Calculated properties

Calculations on one additional Cl atom incorporated in an amorphous W<sub>64</sub>B<sub>20</sub>N<sub>16</sub> matrix (in one cell, at the highest saddle of the easiest endless path, with nearby atoms W 2.22, W 2.27, W 2.31, W 2.44, N 2.53, N 2.55, W 2.57 Å away) with r2SCAN (remark: a learned potential made the glass; no mode is imaginary here, as the unstable one also moves the host) yield a chlorine vibrational wavenumber in the fixed host (lowest of three modes) of 240 cm^-1, a rigid-host ν<sub>vib</sub>(Cl) for the middle of the three modes of 327 cm^-1 and a chlorine vibrational wavenumber in the fixed host (highest of three modes) of 518 cm^-1.